First-principles data

an O vacancy near the interface of amorphous Al2O3 on amorphous InGa3Zn2O8, 2.8 Å into the amorphous InGa3Zn2O8 from interface 2, at a site bonded to 3 Ga + 1 Zn by DFT (r2SCAN) (remark: one site in one model; one charge is only metastable; a lower structure may be missing; the same calculation in HSE06 missed its lab check) -> (+2/+1) charge transition level above the a-InGa3Zn2O8 VBM 2.91 eV